{"formula": "3R-silver indium oxide", "case": "As substituting for In (As_In), 1/7 substitution", "xc": "DFT-LDA", "remark": "doubtful: it includes the strain energy of another functional's geometry", "ΔE_sub [eV]": 1.88}
{"formula": "K2MoO3S", "sg": "C2/m, No. 12", "case": "neutral Mo interstitial (Mo_i), 28-atom supercell, elemental reference states", "xc": "HSE", "ΔE_f [eV]": 3.49}
{"formula": "ZrMoSi4C6", "sg": "Pmm2", "case": "Nb substituting for Zr, 1 in 4", "xc": "r²SCAN", "unit-cell edge length a [Å]": 3.150, "unit-cell edge length b [Å]": 3.182, "unit cell dimension c [Å]": 13.91, "average of the 4 shortest interatomic distances from the doping site [Å]": 2.112, "relative change in mean atomic volume [%]": -0.604}
{"formula": "ScTi2PtN", "sg": "I4/mcm, No. 140", "case": "(100) facet, slab thickness = 11.4 Å", "xc": "r2SCAN+SOC", "work function Φ [eV]": 3.07}
{"formula": "CdZn6S7", "sg": "R3m, No. 160", "case": "Se substituting for S (Se_S) (site 4 of 7), 1/21 substitution", "xc": "MACE-MPA-0 (machine-learned potential)", "ΔE_sub [eV]": 0.23}
{"formula": "WPd12", "sg": "Im-3, No. 204", "xc": "vdW-DF3-opt2", "electronic density of states near the Fermi level (within about 0.4 eV) [states/eV per atom]": 1.152}
{"formula": "In2BiSbO8", "sg": "Immm, No. 71", "xc": "r²SCAN", "remark": "doubtful: the gap is so narrow that the bands may be inverted", "harmonic mean of the directional hole effective masses [mₑ]": 1.540}
{"formula": "ordered Ga0.75Al0.25P0.75Sb0.25", "sg": "R3m, No. 160", "case": "(11-20) facet, slab thickness = 7.9 Å", "xc": "sX-LDA", "valence band maximum below the vacuum level [eV]": 5.49}
{"formula": "BaSrCd2Sb2Br2", "sg": "P2/m", "xc": "r2SCAN0", "calculated E_gap [eV]": 1.72}
{"formula": "Fe2Al", "sg": "I4/mmm, No. 139", "case": "(101) facet, slab thickness = 13.6 Å", "xc": "PBEsol+DMFT", "maximum PM-phase persistent d-shell moment [μB]": 2.587, "largest equal-time local magnetic moment of any d shell [μB]": 2.755}
{"formula": "Y3CuGa2Al3", "sg": "P31m, No. 157", "case": "neutral vacant Al site (Va_Al), 27-site supercell", "xc": "r2SCAN+SOC", "electronic density of states near the Fermi level (within about 0.4 eV) [states/eV per atom]": 0.356}
{"formula": "Sr2Ag3AlSn4", "sg": "P-4m2, No. 115", "case": "neutral vacant Sn site (Va_Sn) (site 3 of 3), 30-site supercell", "xc": "HSEsol", "electronic density of states near the Fermi level (within about 0.4 eV) [states/eV per atom]": 0.225}
{"formula": "CrAsTe", "sg": "P2_13, No. 198", "xc": "DD-r2SCANH", "calculated widest gap in the density of states around E_F [eV]": 0.939, "calculated ε(lowest unoccupied) − ε(highest occupied) [eV]": 0.939, "max. atomic spin moment m_s [μB]": 3.253}
{"formula": "NiAlNO", "sg": "P4/nmm, No. 129", "xc": "HSE12s", "remark": "doubtful", "calculated E_gap [eV]": 0.21}
{"formula": "LiSc2NbN4", "sg": "Fmm2", "case": "neutral Li vacancy, 32-atom cell, from the pure elements", "xc": "r2SCAN+D3(BJ)-ATM", "ΔE_f [eV]": 3.86}
{"formula": "Ba2AuTe2F2", "sg": "P-4m2", "case": "neutral F vacancy (site 2 of 2), 28-atom cell", "xc": "DFT-LDA", "electronic density of states near the Fermi level (within about 0.4 eV) [states/eV per atom]": 0.431}
{"formula": "MgNi4P2", "sg": "R-3m, No. 166", "case": "(11-20) facet, slab thickness = 9.4 Å", "xc": "PET-OMat-S (machine-learned potential)", "γ_surf [J/m2]": 1.31}
{"formula": "ordered Hf1.5Zr0.5Co", "sg": "Pmc2_1, No. 26", "xc": "GGA-PBEsol", "lowest zone-center optical phonon frequency (negative if imaginary) [1/cm]": 63.98}
{"formula": "HfZr5N5", "sg": "C2/m, No. 12", "case": "(100) facet, slab thickness = 9.6 Å", "xc": "BEEF-vdW", "work function Φ [eV]": 3.25}
{"formula": "PdAu9Ag2", "sg": "P4/mmm, No. 123", "case": "neutral vacant Ag site (Va_Ag), 24-atom supercell, elemental reference states", "xc": "HSE", "remark": "doubtful: it includes the strain energy of another functional's geometry", "ΔE_f [eV]": 0.76}
{"formula": "Sc3Ru2Pt", "sg": "P4/mmm", "case": "(110) surface, 9.1 Å film", "xc": "GGA-PBEsol", "work function Φ [eV]": 4.12}
{"formula": "Ti2MnRh2AuAl2", "sg": "P-4m2, No. 115", "xc": "PET-OMat-S (machine-learned potential)", "mean atomic volume [Å³ per atom]": 14.4}
{"formula": "Hf3Ni2Si4", "sg": "C2/m, No. 12", "case": "Al substituting for Si (Al_Si) (3-fold site), 1/12 substitution", "xc": "vdW-DF3-opt2", "remark": "doubtful: it includes the strain energy of another functional's geometry", "ΔE_sub [eV]": 0.55}
{"formula": "TiMnO4", "sg": "P2/c", "case": "(001) surface, 7.3 Å film", "xc": "HSE", "remark": "not the ground state", "magnetic moment per atom [Bohr magnetons per atom]": 0.50}